Computed values

Q: What does GGA-PBEsol give for the hexagonal close-packed zirconium (11$\bar{2}$0) surface (9.6 Å slab)?
A: The work function is 3.2 eV.
In experiments on Zr (P63/mmc), the work function is 4.05 eV (thermionic).

Task: estimate the GGA-PBE result for the (100) surface of Ni3Sn (Pmmn) (10.5 Å film).
Answer: work function 4.8 eV

Task: estimate the GGA-PBEsol result for the MoW (001) surface (Imma, orthorhombic) (13.3 Å slab).
Answer: work function 4.8 eV

Task: estimate the r²SCAN result for the C54 titanium disilicide (100) surface (Fddd, orthorhombic) (7.2 Å slab).
Answer: work function 3.9 eV
Measurements on TiSi2 (Fddd) find a work function of 4 eV (approximate mid-value of reported values).

Task: estimate the optB88-vdW result for a sheet of Nb2WMoS8 (Cm) (2 layers).
Answer: work function 6.3 eV

Q: What does r2SCAN+D3(BJ)-ATM give for a film, in (010) orientation, of SnSiO$_4$ (~10 Å slab cut parallel to {110} of the tetragonal parent structure, with S occupying the outermost O sites)?
A: The work function is 5.6 eV.

Q: What does LDA give for a film, in (001) orientation, of indium (slab thickness of about 11 Å)?
A: The work function is 4.3 eV.

Task: estimate the GGA-PBE result for the (111) surface of NiSi2 (Fm-3m) (18.7 Å film).
Answer: work function 4.5 eV
In the lab, NiSi2 (Fm-3m) shows a work function of 5.03 eV.